Computed values

| Crystal | Symmetry | Method | Result |
|---|---|---|---|
| La6Ge2Se3S | C2, monoclinic | DFT (r2SCAN) | ΔH_f -1.95 eV per atom |
| Mg2BN2I | C2/c, monoclinic | DFT (r2SCAN) | lowest optical phonon frequency at Γ (imaginary shown as negative) 61.64 cm⁻¹; mean electronic dielectric constant ε_∞ 4.019; isotropically averaged refractive index n(λ → ∞) 2.005 |